reaction Ru(tmm)(CO)3(g) + 4 (CH3)2NNH2(g) → Ru(s) + 4 CH3NCH2(g) + 4 HCN(g) + 3 CO(g) + 7 H2(g), tmm: trimethylenemethane; ωB97M(2) with measured sublimation enthalpies (remark: the same calculation in ωB97M-V missed its lab check); reaction enthalpy at 298 K 6.81 eV
reaction Mo(PhEt)2(g) + 16 H2O(g) → Mo(s) + 16 CO(g) + 26 H2(g), PhEt: ethylbenzene; CCSD(T) with measured sublimation enthalpies; reaction enthalpy at 298 K 19.57 eV